Computed values

Q: What does PBE give for wurtzite GaN (space group P63mc) (+2.4% biaxial strain in the (11-20) plane)?
A: The strain perpendicular to the (11-20) plane is -1.229 %.

Task: estimate the PBEsol result for SnGe6Si (space group R3m) (+1% biaxial strain in the (11-20) plane).
Answer: strain perpendicular to the (11-20) plane -0.520 %

Q: What does PBEsol give for Ta4CN (space group P312) (-0.8% biaxial strain in the (11-20) plane)?
A: The strain perpendicular to the (11-20) plane is 0.684 %.

Q: What does PBEsol give for 211 MAX phase Nb2AlC (ε_biax = +1% in the (11-20) plane)?
A: The strain perpendicular to the (11-20) plane is -0.635 %.